Compound, System, Theory, Remark, Isotropic ⁶⁷Zn hyperfine coupling a [MHz], Axial ⁶⁷Zn hyperfine coupling b (A∥ = a + 2b) [MHz]
wurtzite ZnO, "oxygen vacancy (V(O)), charge +1, spin 1/2, about C3v symmetry, nucleus: Zn with 4 O at 1.96 to 2.01 Å, 5.26 Å from the atom with the most spin, mean of 3 alike", HSE06, this charge is never the stable one; the isotropic part lacks core polarization, 2.21, 0.24